Crystal  System  Method  Distance of the magnesium atom from its nominal lattice position [Å]
4H-silicon carbide  Mg atom occupying a Si lattice site, 4H polytype, quasi-cubic (k) Si site, charge -2  r²SCAN  0.02